Computed values

Formula, Symmetry, Method, Remark, Mixing enthalpy with respect to I4/mmm Cs2GeF2Cl4 and I4/mmm Cs2GeF2Br4 [meV/atom]
Cs2GeF2Br2Cl2, Fmmm, AM05, doubtful: it includes the strain energy of another functional's geometry, 2.119